Calculated properties

Formula & Space group & System & experiment & Method & Remark & Result \\
\hline
CeB6 & Pm-3m & La substituting for Ce, 1 in 4 & - & PBE & - & lattice constant a 4.126 Å; mean distance from the doped site to its 24 nearest neighbours 3.034 Å; change in volume per atom 0.731 % \\
rosiaite-type PbSb$_{2}$O$_{6}$ & - & - & - & PBE & doubtful & density 6.614 g/cm³ \\
(001)-oriented body-centered cubic Au surface & - & film thickness 14.9 Å & Au (Fm-3m): mean surface energy 1.4 J/m² (solid-vapor) & PET-MAD-S 1.6 (machine-learned potential) & - & surface energy 1.22 J/m² \\
(11$\bar{2}$0)-oriented Zr$_{2}$CN surface & R$\bar{3}$m, rhombohedral & film thickness 9.9 Å & - & PET-OMat-S (machine-learned potential) & - & surface energy 2.75 J/m² \\
WMoSe2Te2 & P-6m2 & P substituting for Se, 1 in 8 & - & MACE-MPA-0 (machine-learned potential) & doubtful: it includes the strain energy of another functional's geometry & substitution energy 1.26 eV \\
AlN & P-6m2 & - & - & rVV10 & - & elastic constant C44 24.01 GPa \\
(11$\bar{2}$0)-oriented NiAs-type AuSn surface & - & film thickness 8.6 Å & - & rev-vdW-DF2 & - & density of states within about 0.4 eV of the Fermi level 0.450 states/eV per atom \\
yttrium scandium nitride (Y$_{2}$Sc$_{3}$N$_{5}$) & C2/m, monoclinic & (100) surface, film thickness 19.0 Å & - & PBEsol & - & ionization potential 3.09 eV \\